Task: estimate the optB88-vdW//rev-vdW-DF2 result for the reaction CH3CH2CH* → CH3CH2C* + H* on Al/Cu-terminated η2-CuAl(001) (axes b < c < a) (remark: the same calculation in rev-vdW-DF2 missed its lab check).
Answer: activation energy (E_a) relative to the adsorbed reactant state 1.73 eV

Task: estimate the r2SCAN ΔSCF on r2SCAN+rVV10 geometries result for a C atom (in C2H6In; bonded to 3 H and In, and to Al of the surface) of reacted InMe3 (split into C2H6In (on Al and F) and CH3 (on Al)) on F/AlN(0001) at θ = 0.75 F per surface Al (areal coverage of 1.00 per square nanometer) (remark: its lab check passed, but had no case like this; the slab has an unscreened polarization field; the slab's own field lowers the top's lines by roughly 0.55 eV against the substrate's; other products may be lower).
Answer: E_B(C 1s) (adsorbate-free surface E_vac = 0, calibrated to one experimental line) 290.47 eV

Q: What does HSE06 (relaxed in HSE06) give for an O vacancy holding one H in amorphous In-La oxide (In:La = 5:1) (site average) (remark: a learned potential made the glass; not checked against measurements; in r2SCAN it would probably ionise first at some sites)?
A: The easiest single-hop barrier for conversion of metal-bound hydrogen to hydroxyl, charge state +1 is 1.26 eV and the E_a,min of a single metal-to-metal H hop, q = +1 is 2.27 eV.

Task: estimate the PBEsol on rescaled r2SCAN geometries result for one Cl atom captured by the Al monovacancy in NbAl3 (niobium trialuminide) [I4/mmm, #139] (lowest-energy Al site) (remark: not checked against measurements).
Answer: log₁₀(N_vac/N_host) for a trapped Cl fraction of 0.5 at T = 100 °C -59.4, log₁₀(N_vac/N_host) for a trapped Cl fraction of 0.5 at T = 400 °C -32.9 and log₁₀(N_vac/N_host) for a trapped Cl fraction of 0.5 at T = 800 °C -20.7

Q: What does RPBE//rev-vdW-DF2 give for the reaction SiI3OCH(CH2N(CH3)2)(CH3)* → dmap* + SiI3* on Ni/Si-terminated NiSi(010) (axes b < a < c) (dmap: 1-dimethylamino-2-propoxide) (remark: the surface itself rearranges; the path may rise further; it probably has a faster way to split; may include a sideways shift of the top layer, which this method favours; only an estimate, as no saddle converged)?
A: The activation energy (E_a) relative to the adsorbed reactant state is 0.88 eV.

Task: estimate the hybrid DFT (HSE06) result for a substitutional Ni impurity at the Sn site in cassiterite (tin(IV) oxide) (charge -1, spin 3/2, about D2h symmetry, nucleus: Sn with 6 O at 2.04 to 2.09 Å, 3.15 Å from the atom with the most spin, mean of 2 alike) (remark: the ground state is unsure).
Answer: atomic spin population (Voronoi partitioning) -0.001 electrons, atomic s spin population ρ_s (PAW sphere) -0.003 electrons and d-projected spin magnetization within the atom's PAW sphere 0.001 electrons

Q: What does rev-vdW-DF2 give for the reaction N2O* → NO* + N* on Ru(0001) precovered with 2.5 acac per nm² (1.59 nm² cell, acac: acetylacetonate)?
A: The length of the breaking N-N bond at the TS is 1.75 angstrom, the ν‡ (magnitude of the imaginary frequency, fixed slab) is 246 cm⁻¹, the net QTAIM charge on the adsorbate in the transition state is -1.33 e and the zero-point vibrational energy correction to the forward reaction barrier is -0.02 eV.

Task: estimate the HSE06 on r2SCAN geometries result for an O atom (bonded to 1 In and 2 Ga; 2.71 Å from the defect) at an O vacancy (charge +2; the missing O was bonded to 1 In and 2 Ga; nearest metals Ga at 2.6 Å, In at 2.6 Å, Ga at 2.8 Å, Ga at 3.0 Å and Ga at 3.2 Å) in amorphous In-Ga-Zn-O (In:Ga:Zn = 1:4:1) (remark: such values missed their lab check; a learned potential made the glass).
Answer: electric quadrupole coupling constant C_Q of the O-17 nucleus 6.19 MHz

Q: What does HSE06 on r2SCAN+rVV10 geometries give for a Pca2_1 HfO2 (010) slab in vacuum (6 cation layers) (P ∥ c, 1 × (O → 2 Cl) per face, 26 Å² cell) (remark: not checked against measurements; the bare film is only metastable)?
A: The ΔE_rxn per O exchanged for 2 Cl (clean-slab reference, HCl consumed, H2O formed, negative if favored) is -1.294 eV and the ΔIP vs. bare film (bulk VBM reference, mean of both surfaces) is 1.09 eV.

Q: What does DD-PBE0 on HSE06 geometries give for the Ge-C pair (Ge_{Al}–C_{Al}) in corundum (aluminum(III) oxide) (charge +1, spin 1/2, about C3 symmetry, nucleus: Al with 6 O at 1.82 to 2.16 Å, 2.99 Å from the atom with the most spin, mean of 3 alike)?
A: The ²⁷Al quadrupolar coupling constant is 5.07 MHz and the atomic spin population (Voronoi partitioning) is 0.003 electrons.

Q: What does PBEsol ΔSCF on HSE06 geometries give for an O atom (bonded to 1 C at 1.43 Å and 1 Si at 1.62 Å with an angle of 135°; 2.6 Å from the defect's centre; 0.6 Å into the amorphous SiO2 from the interface at the C face (000-1) of 4H-SiC) at interstitial H (charge +1; at the interface at the C face (000-1) of 4H-SiC) in a stack of nitrided SiO2/4H-SiC (polar faces) (remark: atoms' shifts narrowly missed their lab check; one small model of the interface)?
A: The O 1s binding energy shift relative to the average inside the defect-free amorphous SiO2 is 0.25 eV, the initial-state part of ΔE_B(O 1s) w.r.t. the mean E_B of interior sites in amorphous SiO2 with the defect absent is 1.08 eV and the final-state relaxation component of the oxygen 1s photoemission shift from the average line inside the amorphous SiO2 before the defect is introduced is -0.83 eV.

Q: What does rev-vdW-DF2 give for RhCl(PF3)2 adsorbed on Rh(111) precovered with 7.6 CO per nm² (1.57 nm² cell)?
A: The total net Bader charge summed over the adsorbate atoms is -0.01 e, the ΔΦ (after minus before adsorption) is -0.33 eV and the largest harmonic frequency of the adsorbed species is 877 cm⁻¹.

Task: estimate the hybrid DFT (HSE06) result for a substitutional Li impurity at the Ge site in tetragonal germanium(IV) oxide (using elemental reference phases for the atomic chemical potentials) (remark: not checked against measurements).
Answer: defect formation energy of the +1 charge state for E_F at the valence band edge 6.44 eV, defect formation energy of the 0 charge state for E_F at the valence band edge 6.88 eV, defect formation energy of the -2 charge state for E_F at the valence band edge 8.81 eV and defect formation energy of the -3 charge state for E_F at the valence band edge 10.24 eV

Task: estimate the harmonic transition-state theory on rev-vdW-DF2 result for SiH2Cl2* → SiH2Cl* + Cl* over RuSi(110) in the CsCl structure type, Ru/Si-terminated, carrying 6.2 CO/nm² (0.97 nm² surface supercell) (remark: this method missed its lab check on clean surfaces' barriers; the surface itself rearranges).
Answer: 300 °C reverse rate constant per site at unit coverages, log10(k/s⁻¹) 4.8

Task: estimate the DD-r2SCAN result for F on O's site next to F on O's site in cubic Sc2O3 [Ia-3] (in its lowest form at each charge) (remark: the supercell may bias an open shell's anisotropy; not checked against measurements).
Answer: min. slope of formation energy vs. (001) biaxial tensile strain across orientational variants of the defect, q = -1, E_F = VBM -121 meV/%, (dE_f/dε_∥)_max over orientations, (001) biaxial strain, tension positive, q = -1, E_F = E_VBM -67 meV/%, dE_f/dε for uniaxial stress ∥ [110] (ε > 0 in tension, q = -1, E_F = E_VBM, min. over orientations) -75 meV/% and max. dE_f/dε over orientations (uniaxial stress ∥ [110], tensile ε > 0, q = -1, E_F = E_VBM) -18 meV/%

Task: estimate the LAK on r2SCAN geometries result for a Zn atom (bonded to 5 O; to 4 O without the defect; 3.91 Å from the defect) at interstitial H (charge -1; as H on metal; nearest metals Ga at 1.5 Å, Ga at 2.6 Å, Zn at 2.9 Å, Zn at 3.0 Å and Ga at 3.1 Å) in amorphous Ga-Zn oxide (Ga:Zn = 1:2) (remark: such values missed their lab check; a learned potential made the glass; usually not the lowest form at this charge; includes a lasting rearrangement of the glass).
Answer: ⁶⁷Zn NQCC (C_Q) 12.0 MHz

Task: estimate the PBEsol on r2SCAN geometries result for vacancy-mediated Sc diffusion in ZrB2 (zirconium boride) [P6/mmm, #191] (occupying the Zr lattice site, associated with a missing Zr atom) (remark: not checked against measurements; activation energies built on it missed their lab check).
Answer: migration barrier within the (001) plane 6.01 eV, upper limit on the migration energy for diffusion in all three dimensions 8.53 eV and E_saddle,max (solute hops) − E_min (solute–vacancy pair) 4.90 eV

Q: What does r2SCAN+rVV10//rev-vdW-DF2 give for (CH3)2NNH2_ads on platinum (111) (remark: the same calculation in rev-vdW-DF2 missed its lab check on binding energies)?
A: The harmonic free energy of adsorption at 10 Pa and 200 °C is -0.67 eV, the harmonic free energy of adsorption at 10 Pa and 300 °C is -0.41 eV and the harmonic free energy of adsorption at 10 Pa and 400 °C is -0.15 eV.

Q: What does DFT (r2SCAN) give for Re migration by the vacancy mechanism in V2AlC [P63/mmc] (on Al's site, paired with a vacancy of Al)?
A: The m_Re at the TS is 0 Bohr magnetons, the relaxation volume at the saddle point is -1.4 Å³, the nearest rhenium-vanadium distance at the transition state is 2.43 angstrom and the nearest rhenium-aluminum distance at the transition state is 2.50 angstrom.

Task: estimate the r2SCAN with HSE06 band edges result for a substitutional Br impurity at the P site in zinc-blende boron monophosphide [F-43m, #216].
Answer: (2+/1+) CTL above the VBM 0.87 eV, (2+/1+) CTL below the CBM 1.10 eV, (1+/0) CTL above the VBM 1.49 eV and (1+/0) CTL below the CBM 0.47 eV

Task: estimate the HSE06 ΔSCF on r2SCAN+rVV10 geometries result for an O atom (in C3H9O5Si; bonded to C and Si; accepting an H bond from O; one of 2 alike) of the adsorbed product of the step O-SiMe(OMe)2* + O3 → O-Si(OMe)2(OOOMe)* (earlier: SiMe(OMe)3 binds at O-H and loses OMe as MeOH) on (101) surface of α-cristobalite SiO2 with a single-silanol density of 4.9 nm⁻² (areal coverage of 0.61 per square nanometer) (remark: not checked against measurements; the product may have lower forms).
Answer: core-level O 1s binding-energy shift (relative to O bonded to C and Si in gaseous SiMe(OMe)3) 0.71 eV

Q: What does PBEsol ΔSCF on r2SCAN+rVV10 geometries give for an N atom (in C6H18N3Zr; bonded to 2 C and Zr; one of 2 alike) of the adsorbed product of the step O-H* + Zr(NMe2)4 → O-Zr(NMe2)3* + HNMe2 on OH-terminated β-Ga2O3(010) with 5.8 terminal and 5.8 bridging hydroxyls per nm² (areal coverage of 0.73 per square nanometer) (remark: not checked against measurements; the product may have lower forms)?
A: The N 1s CLS (reference: N coordinated to 2 C and 1 Zr in a free Zr(NMe2)4 molecule) is -0.75 eV.

Task: estimate the transition-state theory with Eckart tunneling on ωB97M-V//ωB97X-D3(BJ) result for the homogeneous gas-phase protolytic reaction between Nb(NH2)F4 and NH3 producing Nb(NH2)2F3 and HF (remark: this method missed its lab check on rates).
Answer: log₁₀[k_∞(100 °C)/(cm³ molec⁻¹ s⁻¹)] -21.6, log₁₀[k_∞(200 °C)/(cm³ molec⁻¹ s⁻¹)] -19.8, log₁₀[k_∞(300 °C)/(cm³ molec⁻¹ s⁻¹)] -18.6 and log₁₀[k_∞(400 °C)/(cm³ molec⁻¹ s⁻¹)] -17.7

Q: What does r2SCAN+SOC give for Nb5B6 [Cmmm, #65] (cell chosen so that a < b) (remark: not checked against measurements)?
A: The Sharvin conductance per unit area through the (111) plane is 0.580 ×10¹⁵ S/m² and the average Sharvin conductance per unit area over all plane orientations is 0.591 ×10¹⁵ S/m².

Task: estimate the r2SCAN+rVV10 on r2SCAN geometries result for cleavage along a (111) plane doped with W at Co sites in CoSi2 (cobalt disilicide) [Fm-3m, #225] (fluorite-type structure, 2.05 W per nm² (1 per 4 primitive surface cells), charge-neutral cell, cleaved between atomic planes 1.53 Å apart, Si-terminated on both sides) (remark: not checked against measurements).
Answer: E_seg per W atom (bulk → relaxed cleavage surface, negative values weaken cohesion) -0.89 eV, relative change in relaxed cleavage energy compared with the pristine crystal -7.6 % and relaxed cleavage energy (sum over both faces) 3.55 J m-2

Task: estimate the LAK on r2SCAN geometries result for an O atom (bonded to 1 In and 2 Ga; 3.01 Å from the defect) at interstitial H (charge -1; as H on metal; nearest metals In at 1.8 Å, In at 2.0 Å, Ga at 3.1 Å, Ga at 3.5 Å and Ga at 3.7 Å) in amorphous ternary oxide containing indium and gallium in a mole ratio of 1 to 1 (remark: such values missed their lab check; a learned potential made the glass; usually not the lowest form at this charge).
Answer: electric quadrupole coupling constant C_Q of the O-17 nucleus 4.98 MHz

Q: What does ωB97M-V//ωB97X-D3(BJ) give for the gas-phase dissociative electron attachment e⁻ + BCl2(NiPr2) → BCl(NiPr2) + Cl⁻ (remark: not checked against measurements)?
A: The thermodynamic threshold (T = 0 K) is 1.57 eV.

Q: What does optB88-vdW//rev-vdW-DF2 give for the reaction Si2Cl6* → 2 SiCl3* on Sc/Si-terminated ScSi(010) (axes c < a < b) (remark: not checked against measurements)?
A: The reaction energy at infinite separation of the adsorbed species is -0.86 eV.

Task: estimate the r2SCAN+rVV10 result for tetragonal (P42/nmc) ZrO2 co-doped with 3.12 at.% Ba and 6.25 at.% Ta (cation basis) (cell and ions relaxed to zero stress, single Zr29Ta2BaO64 SQS cell) (remark: this method missed its lab check).
Answer: energy relative to the polar o-phase (Pca2_1) 22.8 meV per formula unit

Task: estimate the RPBE result for Ag-doped Σ3 (111)[1-10] symmetric tilt grain boundary in bcc W (solute coverage of one atom per 0.70 nm²) (remark: only its sign in r2SCAN was checked against measurements).
Answer: Rice-Wang change in work of separation per solute atom, solute left in its as-cleaved position (negative if embrittling) -1.35 eV

Task: estimate the RPBE//rev-vdW-DF2 result for the decomposition of adsorbed Mo(NH3)(CO)6 to adsorbed Mo(NH3)(CO)5 and CO over the Mo/N-terminated (001) surface of β-Mo2N (remark: the path may rise further; only an estimate, as no saddle converged).
Answer: activation energy (E_a) relative to the adsorbed reactant state 0.00 eV

Task: estimate the r2SCAN+rVV10 result for a 3-atom Sn cluster on bare GaAs(110) (lowest heaped or upright form).
Answer: minimum Sn–Sn distance within the cluster 2.83 angstrom, distance to the nearest surface Ga atom 2.79 angstrom, cluster charge by Bader (QTAIM) partitioning 0.37 e, sum of the Hirshfeld spin moments of the cluster atoms 0.1 Bohr magnetons and E_adh, frozen free-cluster reference (positive = bound) 2.38 eV